DFT results

compound  system  functional  remark  result
freestanding (010)-oriented HfO2 thin film 3 cation layers thick, cut from the ferroelectric orthorhombic Pca2_1 phase  polar axis c, bare  r2SCAN+rVV10  not checked against measurements; it may have no barrier to the lower form; only metastable  surface formation energy (mean of both faces) 2.7 J m⁻²; ΔE_tot w.r.t. the bulk P21/c phase 1507.2 meV per cation; ΔE above the lowest-energy configuration found for the same film 452 meV per cation; magnitude of the vacuum potential step across the slab 0.23 eV
a free-standing (-111) film of 10 cation layers cut from monoclinic (P21/c) ZrO2  bare  one-shot HSE06 on r2SCAN+rVV10 orbitals and geometries  not checked against measurements  surface formation energy (mean of both faces) 1.0 J m⁻²; ΔE_tot w.r.t. the bulk P21/c phase 143.8 meV per cation
brookite TiO2(100) (Pbca, free-standing slab, 6 cation layers)  indexed on a 9.2 × 5.4 × 5.1 Å cell, with 1 HCl taken up on each face per 28 Å² cell  r2SCAN+rVV10  not checked against measurements  surface formation energy (mean of both faces, relative to the crystal and free HCl at 0 K) 0.6 J m⁻²; mean HCl uptake energy per molecule, relative to the adsorbate-free film (negative if downhill) -1.414 eV
unsupported (-201) thin film of β-phase (C2/m) Ga2O3 with a thickness of 6 cation layers  indexed on a 12.2 × 3.0 × 5.8 Å cell, 2×1 cell, with 4 H2O taken up on each face per 45 Å² cell  r2SCAN+rVV10  this method missed its lab check  surface formation energy (mean of both faces, relative to the crystal and free H2O at 0 K) -0.6 J m⁻²; mean H2O uptake energy per molecule, relative to the adsorbate-free film (negative if downhill) -1.337 eV